Computed values

stibnite antimony sulfide [Pnma] was studied in HSE06+D3, where its computed bandgap energy equals 1.86 eV. As measured, it has a band gap of 1.7 eV (antimonite).
Cs2ZnCl4 [I4/mmm] was studied in DFT-LDA, where its computed bandgap energy equals 3.13 eV.
AlGa3SiO8 [Cm] was studied in HSEsol, where its computed bandgap energy equals 4.88 eV.
Within MGGAC, AuPS2 [Cm] is found to have a computed bandgap energy of 0.87 eV.
YSc2AlN4 [R-3m] (+1.6% isotropic strain within the (10-10) plane) was studied in DFT (PBEsol), where its computed bandgap energy equals 0.15 eV.
Lu2Sc4Bi3Te3 [C2/m] was studied in DFT (PBEsol), where its computed bandgap energy equals 0.00 eV.
Within revTPSS, pyrochlore Lu2V2O7 (at 9 GPa) is found to have a computed bandgap energy of 0.00 eV.
Within DFT (PBEsol), Al2InGa2As5 [Cm] is found to have a computed bandgap energy of 0.67 eV.